Simulation summary

Within r2SCAN meta-GGA, ilmenite-type LiTaO3 is found to have a lattice constant a of 5.213 Å, a unit-cell parameter c of 14.24 Å, a ρ of 7.011 g/cm³, a mean NN distance of 1.954 Å and a mean nearest-neighbour (NN) distance of lithium for a coordination number of 6 of 2.206 Å. Measurements on LiTaO3 (trigonal, R3c) find a density of 7.45 g/cm³ (single crystal, 298 K). N substituting for O (N_O) in rutile HfO2 (x_N = 12.5%) was studied in GGA-PBEsol, where its lattice constant a equals 4.862 Å, its unit-cell parameter c equals 3.219 Å, its average distance from the impurity site to the 3 nearest atoms equals 2.145 Å and its per-atom volume change ΔV/V0 equals 1.610 %. The (110) surface of PtNiGeSi in Pmm2 (7.1 Å film) was studied in GGA-PBE, where its work function Φ equals 4.89 eV. The (10-10) surface of hcp Al in P63/mmc (12.3 Å film) was studied in revPBE+D3(BJ), where its work function Φ equals 3.96 eV. Experiment gives Al (Fm-3m) a work function of 4.2 eV (average value). Within GGA-PBE, a neutral vacant Hf site (Va_Hf) in monoclinic ordered Hf0.5Zr0.5O2 in P21/m (24-atom cell, μi = μi(pure element)) (remark: doubtful: it includes the strain energy of another functional's geometry) is found to have an energy of formation of 16.06 eV. monoclinic LiSbS2 in P21/m was studied in GW (G0W0 from PBE) (remark: doubtful: the step to a band edge, which was taken from another method's bands, may not hold here), where its calculated bandgap energy equals 0.59 eV. A sheet of alpha-PbO in P4/nmm (3 layers) was studied in PBE0@PBE, where its calculated bandgap energy equals 3.19 eV. Experiment gives bulk PbO (α, P4/nmm) a band gap of 1.96 eV (direct). C substituting for B (C_B) in rhombohedral Sc3BIn in R-3m (site fraction 1/7) was studied in r2SCAN meta-GGA (remark: doubtful: it includes the strain energy of another functional's geometry), where its substitutional energy equals -1.61 eV.